First-principles data

## gas-phase reaction IrCp(cod) → IrCp + cod, cod: 1,5-cyclooctadiene
PBE0-D3(BJ) results
shortest Ir-C distance to the leaving ligand in the reactant: 2.091 Å
longest Ir-C distance to the leaving ligand in the reactant: 2.105 Å
total Wiberg-Mayer bond order to the leaving ligand: 2.29
Bader charge on the leaving ligand in the reactant: -0.32 e
electronic dissociation energy to unrelaxed fragments: 712 kJ/mol

## gas-phase reaction Ir(C5Me5)(chd) → Ir(C5Me5) + chd, chd: 1,3-cyclohexadiene
PBE0-D3(BJ) results
shortest Ir-C distance to the leaving ligand in the reactant: 2.109 Å
longest Ir-C distance to the leaving ligand in the reactant: 2.123 Å
total Wiberg-Mayer bond order to the leaving ligand: 1.92
Bader charge on the leaving ligand in the reactant: -0.36 e
electronic dissociation energy to unrelaxed fragments: 704 kJ/mol

## the gas-phase reaction Ir(MeCp)(C4H6) → Ir(MeCp) + butadiene, C4H6: butadiene
PBE0-D3(BJ) results
shortest Ir-C distance to the leaving ligand in the reactant: 2.108 Å
longest Ir-C distance to the leaving ligand in the reactant: 2.120 Å
total Wiberg-Mayer bond order to the leaving ligand: 2.00
Bader charge on the leaving ligand in the reactant: -0.34 e
electronic dissociation energy to unrelaxed fragments: 707 kJ/mol

## gas-phase reaction Ir(EtCp)(CO)2 → Ir(CO)2 + EtCp
PBE0-D3(BJ) results
shortest Ir-C distance to the leaving ligand in the reactant: 2.237 Å
longest Ir-C distance to the leaving ligand in the reactant: 2.295 Å
total Wiberg-Mayer bond order to the leaving ligand: 1.05
Bader charge on the leaving ligand in the reactant: -0.15 e
electronic dissociation energy to unrelaxed fragments: 514 kJ/mol

## the gas-phase reaction Ir(allyl)(cod) → Ir(cod) + allyl, cod: 1,5-cyclooctadiene
PBE0-D3(BJ) results
shortest Ir-C distance to the leaving ligand in the reactant: 2.140 Å
longest Ir-C distance to the leaving ligand in the reactant: 2.159 Å
total Wiberg-Mayer bond order to the leaving ligand: 1.28
Bader charge on the leaving ligand in the reactant: -0.29 e
electronic dissociation energy to unrelaxed fragments: 458 kJ/mol

## gas-phase reaction IrCl(cod) → IrCl + cod, cod: 1,5-cyclooctadiene
PBE0-D3(BJ) results
shortest Ir-C distance to the leaving ligand in the reactant: 2.041 Å
longest Ir-C distance to the leaving ligand in the reactant: 2.104 Å
total Wiberg-Mayer bond order to the leaving ligand: 2.62
Bader charge on the leaving ligand in the reactant: 0.00 e
electronic dissociation energy to unrelaxed fragments: 630 kJ/mol

## gas-phase reaction Ir(allyl)(C2H4)2 → Ir(C2H4)2 + allyl
PBE0-D3(BJ) results
shortest Ir-C distance to the leaving ligand in the reactant: 2.137 Å
longest Ir-C distance to the leaving ligand in the reactant: 2.154 Å
total Wiberg-Mayer bond order to the leaving ligand: 1.36
Bader charge on the leaving ligand in the reactant: -0.19 e
electronic dissociation energy to unrelaxed fragments: 444 kJ/mol

## gas-phase reaction Ir(MeCp)(CO)2 → Ir(CO)2 + MeCp
PBE0-D3(BJ) results
shortest Ir-C distance to the leaving ligand in the reactant: 2.240 Å
longest Ir-C distance to the leaving ligand in the reactant: 2.279 Å
total Wiberg-Mayer bond order to the leaving ligand: 1.05
Bader charge on the leaving ligand in the reactant: -0.16 e
electronic dissociation energy to unrelaxed fragments: 505 kJ/mol